DFT results

| compound | space group | method | theoretical E_gap [eV] |
|---|---|---|---|
| HgCd2 | Cmmm | r²SCAN | 0.00 |